Within r²SCAN, the (13-1) surface plane of V5C2 (C2/m) is found to have a surface energy of 2.98 J/m².